Computed values

orthorhombic MnNiGe in Pnma was studied in DFT-r2SCAN, where its crystal density equals 7.83 g/cm³, its cohesion energy equals 4.24 eV per atom and its D(EF) equals 0.451 per eV per atom.